Relaxed structures from a DFT study of the reaction TiF4* → TiF3* + F* on Al-terminated Al3Ti(110) precovered with 7.1 CH3 per nm²

They can include metastable forms and reference structures, such as a clean host or a free molecule. Learned potentials proposed many of the starting structures, and made any amorphous part.

A slab (Al66C10H30Ti18), relaxed in rev-vdW-DF2 with the first 48 atoms held:
124
Lattice="10.842 0 0 -2.7105 12.9145 0 0 0 25" pbc="T T F"
Al 1.355 2.152 6
Al 4.066 2.152 6
Al 6.776 2.152 6
Al 9.487 2.152 6
Al -1.355 6.457 6
Al 1.355 6.457 6
Al 4.066 6.457 6
Al 6.776 6.457 6
Al -1.355 10.762 6
Al 1.355 10.762 6
Al 4.066 10.762 6
Al 6.776 10.762 6
Al 0 0 7.355
Ti 2.711 0 7.355
Al 5.421 0 7.355
Ti 8.132 0 7.355
Ti 0 4.305 7.355
Al 2.71 4.305 7.355
Ti 5.421 4.305 7.355
Al 8.132 4.305 7.355
Al 0 8.61 7.355
Ti 2.711 8.61 7.355
Al 5.421 8.61 7.355
Ti 8.131 8.61 7.355
Al 1.355 2.152 8.71
Al 4.066 2.152 8.71
Al 6.776 2.152 8.71
Al 9.487 2.152 8.71
Al -1.355 6.457 8.71
Al 1.355 6.457 8.71
Al 4.066 6.457 8.71
Al 6.776 6.457 8.71
Al -1.355 10.762 8.71
Al 1.355 10.762 8.71
Al 4.066 10.762 8.71
Al 6.776 10.762 8.71
Ti 0 0 10.066
Al 2.711 0 10.066
Ti 5.421 0 10.066
Al 8.132 0 10.066
Al 0 4.305 10.066
Ti 2.71 4.305 10.066
Al 5.421 4.305 10.066
Ti 8.132 4.305 10.066
Ti 0 8.61 10.066
Al 2.711 8.61 10.066
Ti 5.421 8.61 10.066
Al 8.131 8.61 10.066
Al 4.063 6.449 11.328
Al 1.349 6.452 11.335
Al 4.081 10.756 11.255
Al 1.355 2.136 11.412
Al 6.791 2.137 11.431
Al 4.085 2.164 11.405
Al 9.485 2.156 11.429
Al -1.358 10.767 11.444
Al 6.795 6.449 11.455
Al -1.345 6.493 11.463
Al 1.388 10.76 11.465
Al 6.774 10.751 11.456
Ti 2.778 0.02 12.714
Ti 0.026 4.317 12.714
Ti 5.401 4.29 12.707
Ti 2.705 8.545 12.724
Ti 5.454 12.858 12.834
Al 0.062 0.014 12.859
Al 2.686 4.207 12.867
Al 8.135 4.323 12.906
Al 5.384 8.461 12.85
Ti 8.089 8.645 12.897
Al 5.451 0.029 12.95
Al -0.019 8.685 13.021
Al 4.012 10.649 13.775
Al 1.375 6.408 13.943
Al 4.007 6.38 13.94
Al 4.07 2.17 14.148
Al 1.383 1.976 14.242
Al 6.793 2.102 14.212
Al 9.517 2.292 14.171
Al 6.781 10.788 14.175
Al -1.238 10.934 14.238
Al 6.691 6.21 14.283
Al -1.298 6.4 14.264
Al 1.441 10.815 14.297
H 7.896 8.32 15.029
H 8.134 0.067 15.13
C 7.196 9.153 15.304
C 5.985 12.092 15.498
H 6.249 8.694 15.621
C 3.906 3.28 15.856
H 2.96 3.841 15.871
H 4.73 4.006 15.902
C 9.418 2.978 16.072
H 6.831 12.501 16.075
C 1.347 1.593 16.22
C 6.531 1.729 16.189
H -0.56 3.638 16.235
H 8.505 3.574 16.209
C -0.961 6.72 16.238
H 7.676 9.603 16.184
H 5.299 11.577 16.193
H 5.689 1.035 16.342
C 6.57 6.096 16.293
C 1.915 10.813 16.262
C -1.324 11.057 16.252
H 0.111 6.887 16.441
H 2.986 10.628 16.444
H 0.491 0.949 16.464
H 2.263 1.051 16.496
H 7.426 1.264 16.62
H 6.739 5.046 16.583
H 5.56 6.37 16.639
H -1.504 7.601 16.614
H -0.562 11.768 16.592
H 3.956 2.636 16.746
H -1.092 10.075 16.696
H -2.286 11.401 16.656
H 1.657 11.774 16.736
H 9.438 2.187 16.834
H 1.283 2.501 16.833
H 6.325 2.648 16.754
H 9.569 5.84 16.82
H 7.292 6.72 16.834
H 1.36 10.011 16.774
